Simulation summary

Rb6SeTe5 in P31m, trigonal by HSE (remark: doubtful: the cell and its end members may not have kept one structure) => formation energy referenced to the P-62m phases of RbSe and RbTe 2.199 meV/atom
Rb6Se5Te in P31m, trigonal by GGA-PBEsol (remark: doubtful: the cell and its end members may not have kept one structure) => formation energy referenced to the P-62m phases of RbSe and RbTe 4.721 meV/atom